Calculations on Sn8Ge23TcTe32 (Cm) with r²SCAN+rVV10 yield an energy of formation of -0.06 eV per atom.
Calculations on K5LaBi4Te10 (I41/a) with r²SCAN+rVV10 yield an energy of formation of -0.91 eV per atom.
With r²SCAN+U+rVV10, we obtain for Cu10Al11SiO23(OH) (Pm) an energy of formation of -2.40 eV per atom.
With r²SCAN, we obtain for ordered Mg0.5Cd0.5S (Pna21) an energy of formation of -1.24 eV per atom.
With r²SCAN+rVV10, we obtain for Pd5BiS2 (I4/mmm) an energy of formation of -0.26 eV per atom.
With r²SCAN, we obtain for NaTaNb12O33 (Amm2) an energy of formation of -2.87 eV per atom.
With r²SCAN+rVV10, we obtain for HfGeSe3 (R-3) an energy of formation of -0.90 eV per atom.
Calculations on β′-molybdic anhydride with r²SCAN yield an energy of formation of -2.07 eV per atom. Measurements on MoO3 (orthorhombic MoO3 type, Pnma) find a formation enthalpy of -180.3 kcal/mol (298 K).